{"formula": "Mg3NbCo8", "sg": "P3m1", "case": "neutral Nb_Co (site 4 of 4), 36-atom cell, from the pure elements", "xc": "r²SCAN", "formation enthalpy [eV]": 0.8}
{"formula": "Ag2SnSb", "sg": "P21/m", "case": "neutral V_Sn, 32-atom cell, from the pure elements", "xc": "PET-MAD-S 1.6 (machine-learned potential)", "formation enthalpy [eV]": 0.4}
{"formula": "ordered Mg0.5Zn0.5Se0.75Te0.25 (010)", "sg": "Cm", "case": "6.3 Å film", "xc": "HISS", "calculated E_g^dir [eV]": 3.517}
{"formula": "CsPdBr3 (110)", "sg": "C2/c", "case": "19.0 Å film", "xc": "LDA (VWN)", "remark": "doubtful: it includes the strain energy of another functional's geometry", "surface energy γ [J/m^2]": 0.2}
{"formula": "SrZnOTe (11-20)", "sg": "P63mc", "case": "4.2 Å film", "xc": "PBEsol", "surface energy γ [J/m^2]": 0.5}
{"formula": "BeZnSi2P4", "sg": "I-4", "case": "Sb_Zn, 1 in 4", "xc": "PBEsol", "substitutional energy [eV]": 3.3}
{"formula": "ordered ZnSe0.75Te0.25", "sg": "Pmm2", "xc": "HSE06+D3(BJ)", "calculated widest DOS gap near the Fermi level E_F [eV]": 2.167, "calculated HOMO-LUMO gap [eV]": 2.167}
{"formula": "Hf6TiN7", "sg": "R-3", "case": "neutral V_N (next to 5 Hf and 1 Ti), 28-atom cell, from the pure elements", "xc": "PET-MAD-S 1.6 (machine-learned potential)", "formation enthalpy [eV]": 3.3}
{"formula": "Fe4ZnGa", "sg": "C2/m", "xc": "PBEsol", "unit cell dimension a [Å]": 8.580, "unit cell dimension b [Å]": 4.031, "lattice parameter c [Å]": 4.993, "density [g/cm^3]": 8.475, "avg. NN distance r_NN [Å]": 2.445, "lattice parameter β (conventional cell) [°]": 125.6}
{"formula": "PbSn2HgTe4", "sg": "Pmmm", "case": "Sb_Sn, 1 in 8", "xc": "PBEsol", "substitutional energy [eV]": 0.5}
{"formula": "NaLiMnBr4", "sg": "I-4", "xc": "r²SCAN", "magnetic moment per atom [μB/atom]": 0.7}
{"formula": "Ga3Al2NP4 (010)", "sg": "Cm", "case": "3.7 Å film", "xc": "PBEsol+D3(BJ)", "remark": "doubtful: it includes the strain energy of another functional's geometry", "surface energy γ [J/m^2]": 1.0}
{"formula": "AgInGeS4", "sg": "I-4", "case": "Se_S, 1 in 20", "xc": "HSE06", "substitutional energy [eV]": 0.1}
{"formula": "TbIr2Ge2 (100)", "sg": "P4/nmm", "case": "8.3 Å film", "xc": "PBEsol", "work function [eV]": 4.3}
{"formula": "Pd2Al", "sg": "Pnma", "case": "Ga substituting for Pd (site 2 of 2), 1 in 16", "xc": "r²SCAN", "substitutional energy [eV]": 0.4}
{"formula": "SrNiSi2", "case": "thin (11-20)-oriented layer, about 10 Å thick (on the ordered crystal's own axes), with Ir for the outermost Ni", "xc": "HSEsol", "calculated bandgap [eV]": 0.0}
{"formula": "Ta2RuCoSi2", "sg": "R-3m", "case": "neutral Ru_i, 24-atom cell, from the pure elements", "xc": "HSE06", "remark": "doubtful: it includes the strain energy of another functional's geometry", "formation enthalpy [eV]": -2.9}
{"formula": "Hf2N", "sg": "Pnnm", "case": "(001) surface, 9.6 Å film", "xc": "SevenNet-0 (machine-learned potential)", "surface energy γ [J/m^2]": 1.8}
{"formula": "SrInP", "sg": "P3m1", "xc": "HSE06", "calculated widest DOS gap near the Fermi level E_F [eV]": 0.919, "calculated HOMO-LUMO gap [eV]": 0.919}
{"formula": "PtTeSe4", "case": "Li_Pt in a sheet, 25% Li", "xc": "vdW-DF3-opt2", "remark": "doubtful", "work function [eV]": 5.6}
{"formula": "ordered In0.75Al0.25As0.25Sb0.75", "sg": "P3m1", "xc": "r²SCAN", "DOS within ~0.4 eV of E_F [states/eV per atom]": 0.047}
{"formula": "ordered Cs0.5Na2.5Bi", "sg": "P3m1", "xc": "PBEsol+SOC", "remark": "doubtful: it includes the strain energy of another functional's geometry", "ΔE_f [eV/atom]": -0.4}
{"formula": "HgSnSe (11-20)", "sg": "P3m1", "case": "10.3 Å film", "xc": "HSE06", "IP [eV]": 4.9}
{"formula": "ErPd2In", "sg": "Fm-3m", "case": "neutral In_Pd, 32-atom cell", "xc": "PBEsol", "remark": "doubtful: the run may have ended in a false, metastable or unconverged electronic or spin state", "DOS within ~0.4 eV of E_F [states/eV per atom]": 1.718, "spin polarization near E_F [%]": -72.75}
{"formula": "LiZrMn2Se6", "sg": "P-3m1", "case": "neutral Zr interstitial, 30-atom cell", "xc": "MVS", "DOS within ~0.4 eV of E_F [states/eV per atom]": 0.360, "spin polarization near E_F [%]": 75.16, "net spin magnetization integrated over the cell [μ_B]": 24.12, "maximum local spin moment [μ_B]": 4.188}
{"formula": "K2Na2ThO4", "sg": "C2/m", "case": "Rb on the K site, 1 out of 6", "xc": "DD-RSH-CAM", "calculated widest DOS gap near the Fermi level E_F [eV]": 5.290, "calculated HOMO-LUMO gap [eV]": 5.290}
{"formula": "Rh2Zn", "sg": "I4/mmm", "case": "Al_Zn, 1 in 9", "xc": "N12", "remark": "doubtful: it includes the strain energy of another functional's geometry", "substitutional energy [eV]": -1.1}
{"formula": "HfPdAgAl (110)", "sg": "F-43m", "case": "13.6 Å film", "xc": "HSE06", "remark": "doubtful: it includes the strain energy of another functional's geometry", "surface energy γ [J/m^2]": 1.4}
{"formula": "Sc3NiCu2 (010)", "sg": "Cmmm", "case": "6.7 Å film", "xc": "r²SCAN", "calculated bandgap [eV]": 0.0}
{"formula": "KCoCl3 (10-10)", "sg": "P63/mmc", "case": "17.7 Å film", "xc": "vdW-DF2", "magnetic moment per atom [μB/atom]": 0.6}
{"formula": "Ni4AuGa3", "sg": "P4/mmm", "case": "neutral Au_Ni, 32-atom cell", "xc": "r2SCAN+rVV10", "DOS within ~0.4 eV of E_F [states/eV per atom]": 0.465}
{"formula": "MgMn2F6 (0001)", "sg": "R-3", "case": "10.1 Å film", "xc": "HSE12", "IP [eV]": 8.5}